DFT results

[r²SCAN+rVV10] ordered CsGdTe₀.₅S₁.₅ [P3m1, #156]: volume = 31.5 Å³/atom